otherwise H-covered Si(111), reaction Si2H6(g) → Si2H5* + H* (dissociative adsorption) at two neighbouring top atoms (bare Si and bare Si), 1.15 nm² cell by RPBE//r²SCAN+rVV10 (remark: not checked against measurements) → adsorption energy before reaction (negative if bound) 0.09 eV, reaction energy (from the separated reactants to the product) -2.00 eV
α-cristobalite SiO2(101) with 4.9 single silanols per nm², reaction O-WF5* + H2O → O-WF4(OH)* + HF (co-reactant's ligand exchange; following O-H* + WF6 → O-WF5* + HF; the grafted W is bonded to one O of the surface), 1.63 nm² cell by RPBE//r²SCAN+rVV10 (remark: not checked against measurements) → adsorption energy before reaction (negative if bound) -0.40 eV, reaction energy (from the separated reactants to the separated products) 0.28 eV, reaction energy (from the separated reactants to the separated products, at the best site found) 0.19 eV, reaction energy (from the separated reactants to the adsorbed products, before desorption) 0.90 eV, desorption energy of the gaseous product -0.62 eV
H/Si0.5Ge0.5(100)-(2×1) with 1 H on every dimer atom, reaction Si-H* + ZrCl4 → Si-ZrCl3* + HCl (ligand exchange on a hydrogen-ended surface), 1.22 nm² surface cell by ωB97M-V//r²SCAN+rVV10 with a CCSD(T) cluster correction (remark: not checked against measurements; one random arrangement of the alloy) → adsorption energy before reaction (negative if bound) -0.61 eV, reaction energy (from the separated reactants to the separated products) 1.25 eV, reaction energy (from the separated reactants to the adsorbed products, before desorption) 0.91 eV, desorption energy of the gaseous product 0.35 eV